Ti$_2$NbN$_3$ in P6$_3$/mmc, No. 194; r2SCAN; atomic volume 10 Å3/atom
Li3LaSb2 in P-3m1; r2SCAN; mass density 4.80 g cm⁻³; energy relative to competing phases -29 meV per atom; cohesive energy 3.33 eV per atom
NiHg in Pm-3m; linear response in PBEsol; electron-phonon coupling constant 0.20
lutetium arsenate in I4$_1$/amd, No. 141, temperature: 300; Boltzmann equation in PET-MAD, on a structure that the potential relaxed and DFT didn't; orientationally averaged κ$_{ph}$ at room temperature from the BTE with MLIP force constants 9.48 W/(m·K); κ$_{ph}$ at room temperature along the most thermally conductive direction, from the BTE using a machine learning potential (MLP) 12.06 W/(m·K); κ$_L$ along the lowest-κ direction at room temperature (MLIP, BTE) 8.19 W/(m·K); highest-to-lowest directional ratio of lattice thermal conductivity κ$_l$ at room temperature obtained by solving the BTE with a machine learning potential (MLP) 1.47; isotopically pure mean κ$_L$ at room temperature (MLIP, BTE) 9.49 W/(m·K); MLIP-BTE average phonon linewidth normalized by frequency at room temperature 1.4 %
YSbTe in P4/nmm, No. 129; r2SCAN, for the best-conducting or the mean polarisation (remark: above a zero of ε1 at 2.01 eV that is too damped to count); lowest plasmon energy for the electric field along the most conductive direction or averaged over directions 16.34 eV
Pt$_2$H in P$\bar{6}$m2, No. 187; r2SCAN+rVV10; E$_{form}$ 0.0 eV per atom
MgTaNbO$_6$ in P2$_1$/c, No. 14; r2SCAN; magnetic moment per atom 0.0 μ_B/atom
Sr$_2$Bi$_2$CuO$_6$ (Bi2201) in I4/mmm, No. 139; r2SCAN; E$_{form}$ -1.8 eV per atom